Computed values

[DFT (PBEsol)] Hg2Cd2SeTe3(11-20) (P3m1, no. 156), 9.1 Å film: surface energy σ = 0.17 J/m2
[WC] Zr2SrBaO6 (Pmn2_1, no. 31) (remark: doubtful: it includes the strain energy of another functional's geometry): formation energy = -3.36 eV atom⁻¹
[DFT-LDA] ordered Hf0.5Ti0.5O2 (P2_1, no. 4): calculated band-gap energy = 2.40 eV; vs measured: Hf0.5Ti0.5O2 (orthorhombic, Pbcn): optical gap = 3.42 eV (film, annealed, indirect allowed transition, XPS Hf:Ti 0.38:0.62, optical absorption)
[DFT (PBEsol)] Sc5YN6 (P2/m, no. 10), point defect Va_{N}[0] (site 1 of 4), 24-atom cell: calculated largest E_g near the Fermi energy = 0.331 eV, calculated electronic gap between occupied and empty levels = 0.000 eV
[DFT (PBEsol)] TaTiC (Imma, no. 74): average DOS within approximately ±0.4 eV of the Fermi level = 0.625 states/eV per atom
[PBE+D3(BJ)] matlockite-type BaFI (P4/nmm), (100) surface, 4.6 Å film: electron affinity = 2.29 eV
[DFT (PBE)] zinc-blende GaAs (F-43m), Ge substituting for As, 1 in 16: a = 5.746 Å, ⟨d⟩ from the doped site to its 4 NNs = 2.451 Å, change in cell volume per atom = 0.100 %
[DFT (PBEsol)] alpha-VNaO3(001) (C2/c, no. 15), 5.5 Å film: mean distance to the closest neighbouring atom = 1.800 Å, separation of the film's two opposite outermost atomic planes = 5.984 Å, shortest nearest-neighbor distance = 1.605 Å
[r²SCAN+D4] Mg(311) (Fm-3m, no. 225), 6.8 Å film: average DOS within approximately ±0.2 eV of the Fermi level = 0.490 states/eV per atom
[MACE-MPA-0 (machine-learned potential)] NiFe5 (Cmmm, no. 65): volume per atom = 11.8 Å³ per atom
[DFT (PBE)] Al4As3Sb (P3m1), neutral Al vacancy (site 1 of 4), 32-atom cell, from the pure elements (remark: doubtful: it includes the strain energy of another functional's geometry): formation energy = 3.13 eV
[rSCAN] GaAlP2 (P3m1), neutral Al vacancy (site 2 of 3), 36-atom cell: total spin magnetic moment of the cell = 1 μB, maximum local spin moment = 0.221 μB
[SevenNet-0+D3(BJ) (machine-learned potential)] Sb4SSe3Te2 (Cm): volume per atom = 27.8 Å³ per atom
[r2SCAN meta-GGA] Si7C (P-4m2, no. 115), point defect O_{C}, 1 in 4: average DOS within approximately ±0.4 eV of the Fermi level = 0.026 states/eV per atom
[optB88-vdW] WNbS4 (P-6m2, no. 187), point defect W_{Nb}[0], 24-atom cell, from the pure elements (remark: doubtful: it includes the strain energy of another functional's geometry): formation energy = 0.61 eV
[DFT (PBEsol)] NiCoGeSi (Pmm2, no. 25): volume per atom = 11.9 Å³ per atom